(cyclopentadienyl)tris(dimethylamido)hafnium adsorbed on a full inhibitor layer of 1,2,4-triazole (bound by triazole → C2H2N3* + ½ H2; 5.4 per nm²) on clean Cu(111) (slab cell with a surface area of 1.48 nm²) was studied in transition-state theory on rev-vdW-DF2//r2SCAN+rVV10 (remark: not checked against measurements; with estimated vibrations), where its Arrhenius activation energy for molecular desorption (250 °C) equals 1.24 eV, its base-10 logarithm of the rate constant for desorption of the intact molecule in s⁻¹ at 150 °C equals 4.7, its base-10 logarithm of the rate constant for desorption of the intact molecule in s⁻¹ at 250 °C equals 7.5 and its base-10 logarithm of the rate constant for desorption of the intact molecule in s⁻¹ at 350 °C equals 9.4.
Within harmonic transition-state theory on RPBE//rev-vdW-DF2, the reaction AlCpI* → AlI* + (Cp)* on Al-terminated Al3Ta(110) is found to have a log10 of the forward rate constant in s⁻¹ at 200 °C of 5.8, a log10 of the forward rate constant in s⁻¹ at 300 °C of 7.0 and a log10 of the forward rate constant in s⁻¹ at 400 °C of 7.8.